Computed values

compound, space group, system, method, remark, defect concentration for a 10% reduction in lattice thermal conductivity at 300 K [per cm³], defect concentration for a 50% reduction in lattice thermal conductivity at 300 K [per cm³]
4H-SiC, P63mc, "Y on Si's site, 4H polytype, quasi-cubic (k) Si site, charge -1, no free-carrier scattering, averaged over directions", r2SCAN + T-matrix and Boltzmann transport, this method missed its lab check on dopants that give free carriers; the defect's scattering is probably a little low, 1.2e+18, 4.2e+19